[r²SCAN+rVV10] MgO₆SbTa (No. 102): magnetic moment = 0.00 μB per atom
[r2SCAN meta-GGA] B₃PtZr₃ (No. 1): computed E_g = 0.00 eV
[r2SCAN meta-GGA] LiN₄Nb₂Ta (No. 34): shear modulus = 197 GPa, modulus of elasticity in tension = 478 GPa
[the RPA on formation and cohesion (on r²SCAN's orbitals)] AlBe₂LiO₄ (No. 160): energy of formation from the elements within the RPA = -3.04 eV per atom, cohesive energy in the random-phase approximation = 5.65 eV per atom
[r2SCAN meta-GGA] AuGeO₅Sc (No. 2): ΔH_f = -1.89 eV per atom
[optB86b-vdW] I₆PdSe₂ (No. 2): computed minimum direct band gap = 0.53 eV
[DFT (PBEsol)] NbCrMnGaC2 (P-6m2): shear modulus = 110 GPa, modulus of elasticity in tension = 278 GPa
[HSE06 hybrid DFT] CsMo₂O₈Y (No. 49): computed minimum direct band gap = 5.00 eV
[r2SCAN meta-GGA] FeGe₂ (No. 225): K_0 = 82 GPa
[r²SCAN+rVV10] GaO₂Y (No. 166): magnetic moment = 0.00 μB per atom
[r2SCAN meta-GGA] Al₂Mn₃Th (No. 191): ρ = 6.82 g/cm3, formation energy with respect to competing phases = 47 meV per atom, energy of cohesion = 4.05 eV per atom, DOS at the Fermi level = 0.77 per eV per atom
[r2SCAN meta-GGA] TaV4CoGa4 (P4/m): ΔH_f = -0.22 eV per atom
[r2SCAN meta-GGA] N₅WY₃ (No. 11): computed minimum direct band gap = 1.76 eV
[r²SCAN+rVV10] ZrAsF (P-3m1): magnetic moment = 0.00 μB per atom
[r2SCAN meta-GGA] Co₃Cu₅ (No. 166): K_0 = 181 GPa
[r²SCAN+rVV10] GeTeSe (I41/a): magnetic moment = 0.00 μB per atom
[r²SCAN+rVV10] CoSe₂Zn (No. 115): ρ = 5.41 g/cm3, formation energy with respect to competing phases = 23 meV per atom, energy of cohesion = 3.56 eV per atom
[r2SCAN meta-GGA] H₁₃Sr₂Th₄ (No. 25): ρ = 7.20 g/cm3, formation energy with respect to competing phases = -4 meV per atom, energy of cohesion = 3.64 eV per atom, DOS at the Fermi level = 0.19 per eV per atom
[r2SCAN meta-GGA] Ge₂IrO₆ (No. 60): largest atomic magnetic moment = 0.38 μ_B, saturation magnetic polarisation J_s = 0.00 T, energy of the lowest non-ferromagnetic order relative to the ferromagnetic state = -11 meV per magnetic atom
[r²SCAN+rVV10] NiS₆Sb₂Sn (No. 12): V/N = 20.7 Å3/atom
[r²SCAN+U] Fe₂O₅Sr (No. 26): largest atomic magnetic moment = 3.38 μ_B, saturation magnetic polarisation J_s = 0.00 T, abs((N_↑ − N_↓)/(N_↑ + N_↓)) at E_F = 0.00 %, energy of the lowest non-ferromagnetic order relative to the ferromagnetic state = -15 meV per magnetic atom
[r²SCAN+rVV10] Cs3RbCaCr3Br6Cl6 (R-3): V/N = 28.7 Å3/atom
[HSE06 hybrid DFT] Ge₂O₆Si (No. 72): ΔH_f = -2.07 eV per atom
[r2SCAN meta-GGA] N₆Sc₂Ti₃ (No. 12): V/N = 11.0 Å3/atom